Calculated properties

an isolated pair of neutral Cl and Kr atoms, lowest electronic state found, head-on collision, by centre-of-mass energy by scalar-relativistic PBE0 (remark: not checked against measurements) => minimum interatomic separation R_min in a collision at 1000 eV 0.530 Å, minimum interatomic separation R_min in a collision at 3000 eV 0.3544 Å
zinc-blende boron monoarsenide, H(i) migration, path: the lowest for long-range travel, charge -1 by hybrid DFT (HSE06) (remark: not checked against measurements) => lowest principal value of the elastic dipole difference, saddle point minus orientation-averaged ground state (positive = expansive) -12.5 eV, second-largest eigenvalue of the migration dipole tensor P_sad − ⟨Pgs⟩, ground state averaged over its orientations, positive sign for dilation -1.8 eV, max. principal value of the migration dipole tensor, transition state minus orientational average of the ground state (> 0 for expansion) 15.8 eV
orthorhombic platinum monosilicide [Pnma, No. 62], r2SCAN-optimized geometry with lattice parameters b < a < c by LAK (remark: the lattice has imaginary phonons at 295 K in one or more functionals) => ballistic-limit conductance per cross-sectional area, current crossing the (001) plane 0.398 ×10¹⁵ S/m², ballistic-limit conductance per cross-sectional area, current crossing the (100) plane 0.459 ×10¹⁵ S/m², ballistic-limit conductance per cross-sectional area, current crossing the (010) plane 0.426 ×10¹⁵ S/m², ballistic-limit conductance per cross-sectional area, current crossing the (110) plane 0.436 ×10¹⁵ S/m², ballistic-limit conductance per cross-sectional area, current crossing the (101) plane 0.456 ×10¹⁵ S/m², ballistic-limit conductance per cross-sectional area, current crossing the (011) plane 0.435 ×10¹⁵ S/m²
(0001)-oriented β-Si3N4 covered by NH2 and NH species at respective areal densities of 6.0 and 6.0 per nm², etch step (*N)2ZrF2 + H2O(g) → (*N)ZrF2(OH) + *NH (H2O breaking the Zr-N back bond; once the site has reacted with 1 HF; Zr in place of the reacting Si atom; the site also has a dative bond to *NH; the site also has a dative bond to *NH2), lateral cell size: 1.50 nm² by rev-vdW-DF2//r2SCAN+rVV10 (remark: not checked against measurements) => reactant adsorption energy (negative if bound) -0.58 eV, energy of reaction (infinitely separated reactants to product) -0.63 eV
C2 adsorbed on Ru(0001) precovered with 11.8 F per nm², 1.02 nm² cell by rev-vdW-DF2 (remark: this method missed its lab check on clean surfaces; the layer rearranges into a higher form than its reference, and a lower one may exist) => formation energy w.r.t. CH4(g) + H2(g) 5.14 eV, coverage-induced change in adsorption energy from the clean surface (positive if weaker) 2.20 eV
gaseous dichlorodioxotungsten (WO2Cl2), O atom (bonded to W; one of 2 alike), molecule in isolation by RPBE ΔSCF on r2SCAN+rVV10 geometries (remark: its lab check passed, but lacked some of these elements) => EB(O 1s) (E_vac = 0, calibrated to one experimental line) 537.99 eV, O 1s CLS relative to O coordinated to 2 H in an isolated H2O molecule -1.91 eV
3C-SiC (F-43m) at a substitutional Ge doping level of 7.6×10²⁰/cm³ (1.56% of Si sites), regularly spaced neutral dopants, constrained to the pristine r2SCAN cell, no SO coupling by DFT (r2SCAN) (remark: not checked against measurements) => free carriers per dopant in the host bands 0.00
rutile SnO2 [P42/mnm], F on O's site, in its lowest form at each charge by hybrid DFT (HSE06) (remark: not checked against measurements) => formation enthalpy change ΔHf of the defect (q = +1, EF = E_VBM) at -1.5% hydrostatic volumetric strain 15 meV, formation enthalpy change ΔHf of the defect (q = +1, EF = E_VBM) at +1.5% hydrostatic volumetric strain -18 meV, formation energy at -2% (001) biaxial strain relative to the unstrained crystal, charge state +1, Fermi level at the valence band maximum -17 meV, formation energy at +2% (001) biaxial strain relative to the unstrained crystal, charge state +1, Fermi level at the valence band maximum -18 meV, strain-induced shift in formation energy for charge state q = +1 with EF at the valence band maximum, uniaxial stress along [100], ε = -1% -3 meV, strain-induced shift in formation energy for charge state q = +1 with EF at the valence band maximum, uniaxial stress along [100], ε = +1% -3 meV
Si(100)-(2×1), with one H on each dimer atom, ordered monolayer of the alkene C12H7F17 (Si-H* + R-CH=CH2 → Si-CH2CH2R*, R = 1H,1H,2H,2H-perfluorodecyl), 3.38 molecules per nm², 2 per cell by r2SCAN+rVV10 on rev-vdW-DF2 geometries (remark: not checked against measurements) => SAM formation energy per molecule vs the unfunctionalized surface and gas-phase precursor (negative if exothermic) -2.36 eV
a-InGaZnO4 at a low density of 5.24 g/cm³, In atom (bonded to 5 O and 1 H; to 6 O without the defect; 2.14 Å from the defect) at an O vacancy holding two H (charge 0; as two H on metals; the missing O was bonded to 2 In and 2 Zn; nearest metals In at 1.9 Å, In at 2.2 Å, Zn at 2.3 Å, Zn at 2.3 Å and Ga at 3.4 Å) by DFT (r2SCAN) (remark: not checked against measurements; a learned potential made the glass; with the core hole its sign may differ) => initial-state In 1s binding energy relative to the average for indium in the defect-free film -0.12 eV, initial-state In 1s core-level binding energy shift relative to the same atom in the defect-free structure 0.46 eV
amorphous In-Zn mixed oxide with a molar In-to-Zn ratio of 5:1, In atom (bonded to 4 O at 2.01 to 2.13 Å), quenched, defect-free, sample ID 1 by HSE06 on r2SCAN geometries (remark: such values missed their lab check, which had only other elements; a learned potential made the glass) => quadrupole coupling constant C_Q of ¹¹⁵In 328 MHz
reaction Rh(acac)(cod)(g) + 41/6 Zn(C2H5)2(g) → Rh(s) + 41/6 Zn(g) + CH2CO(g) + 56/3 C2H4(g) + CO(g) + 16/3 H2(g), acac: acetylacetonate, cod: 1,5-cyclooctadiene by r2SCAN+rVV10//rev-vdW-DF2 (remark: this method missed its lab check, putting depositions too far uphill) => electronic contribution to the reaction energy 23.64 eV, thermodynamic driving force as ΔG of reaction at 200 °C, each gas at 1 bar 5.20 eV, thermodynamic driving force as ΔG of reaction at 300 °C, each gas at 1 bar 1.81 eV, thermodynamic driving force as ΔG of reaction at 400 °C, each gas at 1 bar -1.55 eV
CH2C(C)C(CH2)CH2(a) → CH2CCH2(a) + CH2CC(a) at the Al-terminated RuAl(100) surface by rev-vdW-DF2 => length of the breaking C-C bond at the TS 2.17 Å, modulus of the imaginary harmonic frequency of the transition structure on a rigid slab 272 1/cm, total net Bader charge of the adsorbed species in the TS geometry -2.98 e, ΔE_ZPE‡ for the forward reaction -0.12 eV
H2 adsorbed on Al/Ni-terminated NiAl(110) precovered with 12.8 Al per nm², 0.94 nm² cell by RPBE//rev-vdW-DF2 (remark: the same calculation in rev-vdW-DF2 missed its lab check on clean surfaces) => E_ads (negative if bound) 0.01 eV, coverage-induced change in adsorption energy from the clean surface (positive if weaker) 0.00 eV
isolated N⁰–In⁰ atom pair, state: lowest found, energy reference: free atoms by scalar-relativistic r2SCAN (remark: not checked against measurements) => interatomic potential energy U(r) at r = 0.15 Å 11212.8 eV, interatomic potential energy U(r) at r = 0.2 Å 6541.4 eV, interatomic potential energy U(r) at r = 0.25 Å 4067.2 eV, interatomic potential energy U(r) at r = 0.3 Å 2660.3 eV, interatomic potential energy U(r) at r = 0.35 Å 1829.3 eV, interatomic potential energy U(r) at r = 0.4 Å 1312.4 eV
clean copper (111) surface, ordered monolayer of the thiol C11H22S (R-SH → RS* + ½ H2, R = undec-10-enyl), 3.64 molecules/nm², 1 per cell by BEEF-vdW on rev-vdW-DF2 geometries (remark: not checked against measurements) => substrate work function before coating 4.99 eV
dipalladium silicide [P-62m, No. 189], unsupported nanowire of diameter 0.79 nm with its axis along [0001], made, 12-atom Pd8Si4 repeat unit, axial transport at 300 K by DFT (r2SCAN) (remark: not checked against measurements; very sensitive to the Fermi level) => ballistic Landauer conductance at μ − EF = -0.2 eV 2.45 G₀, ballistic Landauer conductance at μ − EF = -0.1 eV 2.91 G₀, ballistic Landauer conductance at μ − EF = +0.1 eV 1.40 G₀, ballistic Landauer conductance at μ − EF = +0.2 eV 1.02 G₀
amorphous In-Ga-Zn oxide (In:Ga:Zn = 1:2:1), In atom (bonded to 5 O and 1 H; to 5 O without the defect; 1.95 Å from the defect) at an O vacancy holding two H (charge +2; as one H on metal and a hydroxyl; the missing O was bonded to 1 In, 2 Ga and 1 Zn; nearest metals Zn at 1.8 Å, In at 2.0 Å, Ga at 2.4 Å, Ga at 2.8 Å and Ga at 3.2 Å) by LAK on r2SCAN geometries (remark: such values missed their lab check, which had only other elements; a learned potential made the glass; includes a lasting rearrangement of the glass; the sign means little, as η is near 1) => quadrupole coupling constant C_Q of ¹¹⁵In 101 MHz
amorphous Si2N2O with 1.7 NH2, 3.4 OH and 3.4 NH per nm², reaction N-H* + SiH3Me → N-SiH2Me* + H2 (SiH3Me = methylsilane), 1.18 nm² cell by optB88-vdW//r2SCAN+rVV10 (remark: r2SCAN+rVV10 missed its lab check on barriers; its edge-sharing tetrahedra may be unusually reactive; one patch of a glass that a learned potential made; the slab has a lower form) => ETS − EIS, with the adsorbed state as initial state (IS) 1.54 eV, transition-state energy referenced to the reactants at infinite separation 1.05 eV
adsorbate-free W(110) against non-crystalline Si3N4 with 4.3 NH2 and 4.3 NH per square nanometre, initial uptake of MoCl5 after the inhibitor (dimethylamino)trimethylsilane (100 Pa; a full layer wherever it stays), precursor pressure at the surface 10 Pa by transition-state theory on r2SCAN+rVV10 (no better than guessing on published processes) (remark: this method missed its lab check on sticking probabilities; first steps on ideal surfaces, not a film's selectivity; one patch of a glass that a learned potential made; the slab has a lower form; this approach missed its lab check on selectivity; uptake on Si3N4 may be too high; uptake on W(110) may be too high) => log10 of the uptake rate ratio of W(110) to Si3N4 at 250 °C 0.0, log10 of the uptake rate ratio of W(110) to Si3N4 at 400 °C 0.1, log10 of the uptake rate ratio of W(110) to Si3N4 at 550 °C 0.5
non-crystalline Al2Lu, liquid-quenched, without atomic vibrations by LDA + Kubo-Greenwood on PBEsol geometries (remark: the same calculation in r2SCAN missed its lab check on glasses; a learned potential made the glass) => zero-temperature resistivity 133 μΩ·cm
gas-phase dissociative electron attachment e⁻ + V(O)Me3 → VMe3 + O⁻ by CCSD(T)//ωB97X-D3(BJ) (remark: not checked against measurements; some of this molecule's thresholds have a large triples correction) => thermodynamic threshold energy at 0 K 5.75 eV
gaseous Hf(OSi(CH3)(OSiH3)2)Cp2Cl by ωB97X-D3(BJ) => electric dipole magnitude 4.56 D
freestanding HfO2 membrane with (110) faces and 8 cation layers, derived from the monoclinic P21/c polymorph, uncapped, biaxial strain: -3% by r2SCAN+rVV10 (remark: not checked against measurements) => mean bond distance from surface O to its 2 nearest-neighbor cations 1.97 Å, mean QTAIM charge of surface O with 2 nearest-neighbour cations -1.24 e, mean bond distance from surface O to its 3 nearest-neighbor cations 2.07 Å, mean QTAIM charge of surface O with 3 nearest-neighbour cations -1.29 e
pristine W(110), reaction HfCp(NMe2)3 → C11H22HfN3* + H* (by C-H scission; HfCp(NMe2)3 = (cyclopentadienyl)tris(dimethylamido)hafnium) at a full inhibitor layer of ethanol (bound by EtOH → C2H5O* + ½ H2; 6.7 per nm²), less one molecule per cell,, at a gas pressure of 10 Pa, in a 1.48 nm² simulation cell by transition-state theory on optB88-vdW//r2SCAN+rVV10 (remark: not checked against measurements; a product has no bond to the surface, and might desorb; assumes that the H is carried off; its electronic state is in doubt; the inhibitors move aside, over an unknown barrier; the reference layer relaxed to a lower form; with estimated vibrations) => log10 of the site-normalized net reaction rate in s⁻¹ at 150 °C, with competing channels neglected -23.8, log10 of the site-normalized net reaction rate in s⁻¹ at 250 °C, with competing channels neglected -20.6, log10 of the site-normalized net reaction rate in s⁻¹ at 350 °C, with competing channels neglected -18.4
SiFCH3(a) → CH3(a) + SiF(a) at the Si-terminated CoSi2(111) surface by optB88-vdW//rev-vdW-DF2 (remark: the same calculation in rev-vdW-DF2 missed its lab check) => ETS − EIS, with the adsorbed reactant as initial state 1.41 eV
amorphous SiO2 with 2.1 OSiMe3 and 2.1 OH per nm², F atom (in F5Mo; bonded to Mo; one of 5 alike) of reacted MoF6 (split into CH3F5Mo (with CH3 from the slab, with no bond to the surface) and F (on Si)), 0.69 nm⁻² coverage by r2SCAN on r2SCAN+rVV10 geometries (remark: one small patch, and a learned potential made the glass; the surface is metastable, as it has a lower form; other products may be lower) => ground-state q_Bader(F) -0.55 e, difference between the highest and lowest initial-state F 1s shifts of like atoms 0.17 eV
4H-carborundum, substitutional Sn on the C site, 4H, C(h) site, q = +1, S = 1/2, n_def = 1×10²⁰ cm⁻³, no phonon-carrier scattering by PBEsol (partly with r2SCAN force constants) + T-matrix and Boltzmann transport (remark: the same calculation in r2SCAN missed its lab check on dopants that give free carriers; the defect's scattering is probably a little low; leaves out scattering by the defect's spin or reorientation; rough, as its electronic state depends on the k-points; sensitive to a small gap between the defect's levels) => ⟨τph-def⁻¹⟩ at 2 THz 4.0 ns⁻¹, ⟨τph-def⁻¹⟩ at 3 THz 210 ns⁻¹, ⟨τph-def⁻¹⟩ at 4 THz 280 ns⁻¹, ⟨τph-def⁻¹⟩ at 6 THz 130 ns⁻¹, ⟨τph-def⁻¹⟩ at 8 THz 180 ns⁻¹, ⟨τph-def⁻¹⟩ at 12 THz 140 ns⁻¹
gas-phase dissociative ionization e⁻ + InMe2(StBu) → InMe(StBu) + CH3⁺ + 2 e⁻ by PBE0-D3(BJ)//ωB97X-D3(BJ) (remark: not checked against measurements) => thermodynamic threshold energy at 0 K 12.53 eV
product complex (PC) for HfF4 + HCl → HfClF3 + HF (protolysis, gas phase), singlet spin state by PW6B95-D3(BJ)//ωB97X-D3(BJ) (remark: not checked against measurements) => enthalpy change from the free reactants at 298 K -13.5 kJ mol⁻¹
gas-phase reaction AlH(CH3)Cl → Al(CH3) + HCl by ωB97M-V//PBE0-D3(BJ) in PySCF (remark: this method missed its lab check) => ΔH_298K of reaction 268.6 kJ mol⁻¹
amorphous In-Ga-Zn oxide (In:Ga:Zn = 4:2:3), In atom (neighbours O at 2.10, 2.18, 2.20, 2.24 and 2.27 Å; H at 1.87 Å; nearest metal In at 2.98 Å; 1.87 Å from the defect) at an O vacancy holding two H (charge 0; as two H on metals; the missing O was bonded to 3 In; nearest metals In at 1.9 Å, In at 2.2 Å, In at 2.3 Å, Zn at 2.9 Å and Zn at 3.2 Å) by HSE06 on r2SCAN geometries (remark: such values missed their lab check, which had only other elements; a learned potential made the glass) => quadrupole coupling constant C_Q of ¹¹⁵In 181 MHz, asymmetry parameter η of the electric field gradient tensor 0.53